[r²SCAN] hafnium aluminum oxide glass (Al/(Hf+Al) = 0.05) (remark: a learned potential made the glass): ε_s = 17.6
[r²SCAN] amorphous As43Se57 (remark: a learned potential made the glass): ε_s = 12.4
[r²SCAN] Si-B-O-N glass (cation ratio Si:B = 66:34, N/(N+O) = 0.59) (remark: a learned potential made the glass): ε_s = 6.28
[r²SCAN] ZnWInOx glass (Zn:W:In = 68:20:12) (remark: a learned potential made the glass): ε_s = 13.5
[r²SCAN] amorphous Hf61Ti39 oxide (remark: a learned potential made the glass): ε_s = 22.8
[r²SCAN] As–Se–S glass (15 at.% As, 73 at.% Se and 12 at.% S) (remark: a learned potential made the glass): ε_s = 8.30
[r²SCAN] amorphous Al39Si35B26 oxynitride with 50% N (remark: a learned potential made the glass): ε_s = 7.21
[r²SCAN] LaZrOx glass (La:Zr = 74:26) (remark: a learned potential made the glass): ε_s = 26.7
[r²SCAN] Sb–Se–S glass (49 at.% Sb, 24 at.% Se and 27 at.% S) (remark: a learned potential made the glass): ε_s = 26.5
[r²SCAN] LaHfBiOx glass (La:Hf:Bi = 50:36:14) (remark: a learned potential made the glass): ε_s = 23.2
[r²SCAN] Ge–Sb–Te–Se glass (20 at.% Ge, 5 at.% Sb, 25 at.% Te and 50 at.% Se) (remark: a learned potential made the glass): ε_s = 13.9
[r²SCAN] Zn-In-O glass (cation ratio Zn:In = 69:31) (remark: a learned potential made the glass): ε_s = 12.9